Computed values

Within HSE, Si incorporated on the C sublattice (SiC) in Y$_{6}$C$_{2}$PS$_{3}$ (space group C2/m, No. 12) (on 1 of 6 sublattice sites) is found to have an electronic DOS in a window of about ±0.4 eV centered on the Fermi energy of 0.145 states/eV per atom. Within HSE, Pb incorporated on the Ag sublattice (PbAg) (site 1 of 3) in NbTaAg$_{6}$Te$_{8}$ (space group P-4m2, No. 115) (on 1 of 12 sublattice sites) (remark: doubtful: the k-mesh, or the interpolation on it, may be too coarse) is found to have a calculated maximum gap around the Fermi energy of 0.938 eV. Within GGA-PBEsol, W$_{2}$ZrHfC$_{4}$ (space group C2/m, No. 12) (remark: doubtful: it relaxed to a cell whose proportions differ from the given one's by over 8%) is found to have an electronic DOS in a window of about ±0.4 eV centered on the Fermi energy of 0.289 states/eV per atom. Within rev-vdW-DF2, TlCdFBr2 (space group P21/m) is found to have an enthalpy of formation of -1.39 eV/atom.